First-principles data

Formula  Symmetry  Case  Functional  Remark  Enthalpy of formation [eV atom⁻¹]
Bi2Pb2S5  No. 156  P3m1 chemical order, 36% hetero-pairs  SOGGA  doubtful: it includes the strain energy of another functional's geometry  -0.41
InPtMnTi  No. 216  -  RPA@PBEsol  doubtful: it includes the strain energy of another functional's geometry  -0.42